Calculated properties

crystal	symmetry	case	theory	workfunction [eV]
TlZnGd	P63/mmc, No. 194	(10-11) surface, Gd termination above Zn	DFT (r2SCAN)	3.0
Sn2Ni4Ca	I4/mcm, No. 140	(310) surface, 2 Ni termination above Sn	DFT (r2SCAN)	4.1
GaCr2N	P63/mmc, No. 194	(0001) surface, Cr termination above N	DFT (r2SCAN)	5.3
Co3Sn2S2	R-3m	(10-11) surface, ending in S over Co2Sn	DFT (r2SCAN)	5.5
B20 RuGe	-	(110) surface, Ge termination above RuGe	DFT (r2SCAN)	5.0
UFe3B2	P6/mmm	(11-20) surface, ending in 2 Fe over UFeB2	DFT (r2SCAN)	4.2
Cr3Ir	Pm-3n	(110) surface, ending in Cr over Cr and Ir	DFT (r2SCAN)	4.1
rock-salt gallium telluride	Fm-3m, No. 225	(111) surface, Ga termination above Te	DFT (r2SCAN)	4.5
ordered W0.5Mo0.5	Cmmm, No. 65	(001) surface, Mo termination above W	DFT (r2SCAN)	4.5
Y3C4	P4/mnc, No. 128	(101) surface, Y (out of YC) termination above C	DFT (r2SCAN)	2.8
Zn2CuIr	P4/mmm, No. 123	(100) surface, IrZn termination above CuZn	DFT (r2SCAN)	5.0
Tl3Pr5	I4/mcm, No. 140	(100) surface, Pr termination above Tl	DFT (r2SCAN)	3.3